{"formula": "hexagonal LiNbNCl", "sg": "No. 187", "case": "pressurized to 3 GPa", "xc": "DFT-PBEsol", "lattice constant a [Å]": 3.012, "lattice constant c [Å]": 12.77, "density [g/cm³]": 4.941, "mean distance to the nearest neighbour [Å]": 2.287, "shortest distance from Nb to its first shell of neighbours [Å]": 2.155, "longest distance from Nb to its first shell of neighbours [Å]": 2.551}